Calculated properties

Mg3Ga [#187] was studied in PBEsol, where its lattice parameter a equals 3.176 Å and its c-axis length equals 9.555 Å.